GGA-PBEsol run on LiNbO3-type LiTaO₃, Ta_Li⁰, periodic cell with 40 atoms (remark: doubtful) finished: largest local spin magnetic moment μ_spin = 0.675 Bohr magnetons
PBE+U run on orthorhombic MgCoO₂ (Pmn2₁), (100) slab, 9.8 Å thin film (remark: not the ground state) finished: largest local spin magnetic moment μ_spin = 2.706 Bohr magnetons
GGA-PBE run on MnPS3 (C2/m), sheet, 2 layers (remark: not the ground state) finished: largest local spin magnetic moment μ_spin = 4.190 Bohr magnetons
GGA-PBEsol run on triclinic Ga₃Al₉O₁₇N (P1) finished: largest local spin magnetic moment μ_spin = 0.563 Bohr magnetons
PBE0 run on monoclinic In₅PAs₃Sb (Cm), V_As⁰ (site 2 of 3), periodic cell with 30 atoms finished: largest local spin magnetic moment μ_spin = 0.057 Bohr magnetons
HSE run on trigonal WMo₃S₄Te₄ (P3m1), Re_Mo (site 1 of 3), 1 in every 9 substituted finished: largest local spin magnetic moment μ_spin = 0.270 Bohr magnetons
revPBE+D3(BJ) run on trigonal In₄Ga₁₉GeAs₂₄ (P3m1) (remark: doubtful) finished: largest local spin magnetic moment μ_spin = 0.066 Bohr magnetons
GGA-PBE run on Ti2Rh5Cu2Al5 (P4mm) (remark: doubtful) finished: largest local spin magnetic moment μ_spin = 0.310 Bohr magnetons
GGA-PBE run on Li2CrO3 (C2/c), (001) surface, 4.7 Å film finished: largest local spin magnetic moment μ_spin = 1.847 Bohr magnetons
HSE run on trigonal SnSi₃ (P3m1), V_Sn⁰, periodic cell with 36 atoms finished: largest local spin magnetic moment μ_spin = 0.000 Bohr magnetons
GGA-PBE run on orthorhombic YInN₂ (Imm2), Cd_Y (site 3 of 4), 1 in every 8 substituted finished: largest local spin magnetic moment μ_spin = 0.127 Bohr magnetons
r²SCAN+D3(BJ) run on orthorhombic AlH₃ (Pnnm), Ge_Al (site 2 of 2), 8.33% Ge substitution finished: largest local spin magnetic moment μ_spin = 0.164 Bohr magnetons